[rev-vdW-DF2] bilayer of H-WSeTe (Se-W-Te from the bottom) on H-WSeTe (Te-W-Se from the bottom) in AbA BaB stacking, site order: bottom to top, uppercase = anion (remark: not checked against measurements): in-plane rigid-layer mode frequency = 14.0 cm^-1, layer-breathing mode (LBM) frequency for rigid layers = 25.8 cm^-1
[harmonic transition-state theory on r2SCAN+rVV10//rev-vdW-DF2] Rh(CH₂CHCH₂)₃* → Rh(CH₂CHCH₂)₂* + CH₂CHCH₂* on NH-precovered Rh(111) (3.8 NH/nm²), supercell area of 1.57 nm² (remark: the same calculation in rev-vdW-DF2 missed its lab check on clean surfaces' barriers; only an estimate, as no saddle converged; the slab's lower magnetic state isn't used; may be too fast, as any rise to the separated fragments isn't counted): log10 k_f(200 °C) in s⁻¹ = 5.6, log10 k_f(300 °C) in s⁻¹ = 7.0, log10 k_f(400 °C) in s⁻¹ = 7.9
[r2SCAN+rVV10] amorphous SiO2 with 4.1 Si-CH3 per nm², band of the Si-C stretch of CH3 bonded to Si (mixed with the motion of the slab's own bonds; 4 modes per cell), 1.5 nm² surface cell (remark: one small patch, and a learned potential made the glass; less sure, as it couples to atoms that were held): contribution of the assigned motion to the band = 69 %
[one-shot HSE06 on r2SCAN+rVV10 orbitals and geometries] a free-standing (001) film of 6 cation layers cut from monoclinic (P21/c) ZrO2, 2×1 cell, bare, doped with 1 Ge for Zr per 54 Å² cell, dopants in the outermost cation layer (remark: not checked against measurements; the k-mesh can miss a band edge): IP (surface near the dopants) = 8.63 eV, ionization potential on the side away from the dopants = 8.86 eV, dopant-side electron affinity = 3.14 eV, far-side electron affinity = 3.37 eV, calculated band gap E_g (counting any surface states) = 5.5 eV
[rev-vdW-DF2] bare Ru(0001), band of the symmetric Ru-C stretch of C bonded to two C and three Ru (mixed with the Ru-C stretch of CH bonded to two C and Ru; one mode per cell) at the reacting site after the step C5H5* → C5H4* + H* (earlier: Cp is adsorbed alone), 1.0 nm² cell (remark: not checked against measurements; the product may have lower forms): infrared intensity per cell for polarization perpendicular to the surface = 2.0 km/mol
[DFT-r2SCAN] Ga-Zn-O in the amorphous phase (Ga:Zn at. ratio 5:1), Ga atom (bonded to 4 O at 1.82 to 1.96 Å), melt-quench model no. 4, without defects (remark: such values missed their lab check; a learned potential made the glass): ⁷¹Ga C_Q = 25.5 MHz, quadrupolar asymmetry = 0.85
[r2SCAN on r2SCAN+rVV10 geometries] bare Cu(111), surface Cu atom (bonded to 9 Cu, and to C of the adsorbate; 0.1 Å above the adsorbate-free surface's top heavy atom; one of 2 alike) beside intact adsorbed C2H2, coverage 1.14 per nm²: Bader charge on Cu in the ground state = 0.13 e, final-state Bader charge of Cu, including the core-hole charge = 0.62 e
[HSE06 on r2SCAN geometries] amorphous InGaZnO_x (In/Ga/Zn molar ratio 3/2/1), In atom (bonded to 6 O at 2.06 to 2.29 Å), melt-quench model no. 7, without defects (remark: such values missed their lab check, which had only other elements; a learned potential made the glass): ¹¹⁵In quadrupolar coupling constant C_Q = -185 MHz